Simulation summary

When TiSi5O12 (space group No. 82) is calculated with r2SCAN meta-GGA, the formation energy is -3.02 eV/atom.
When Ta5In3O17 (space group No. 2) is calculated with r2SCAN meta-GGA, the formation energy is -2.75 eV/atom.
When AgKO (space group No. 63) is calculated with r2SCAN meta-GGA, the formation energy is -0.78 eV/atom.
We ran r²SCAN+U+rVV10 on HfMnF6 (space group No. 225) and found that its formation energy is -3.63 eV/atom.